Computed values

compound  space group  system  method  remark  ⁹¹Zr principal hyperfine coupling constant of smallest magnitude [MHz]  A(⁹¹Zr) principal value (middle in magnitude) [MHz]  zirconium-91 principal hyperfine coupling (largest in magnitude) [MHz]
monoclinic ZrO2  P21/c  Al on Zr's site next to Ta on Zr's site, charge -1, spin 1/2, about C1 symmetry, nucleus: Zr with 7 O at 2.06 to 2.34 Å, 3.24 Å from the atom with the most spin  DFT-HSE06  hardly checked against measurements for such a metal; the isotropic part is numerically unsure by about 3 MHz; the isotropic part lacks core polarization  11.2  15.3  19.5
HfZrO4  Pc  Ga on Hf's site next to W on Hf's site, polar orthorhombic phase, Hf and Zr in alternate (001) planes, charge -2, spin 3/2, about C1 symmetry, nucleus: Zr with 7 O at 2.04 to 2.25 Å, 3.43 Å from the atom with the most spin  DFT-HSE06  hardly checked against measurements for such a metal; the isotropic part is numerically unsure by about 3 MHz; the isotropic part lacks core polarization  -4.86  -5.48  -5.89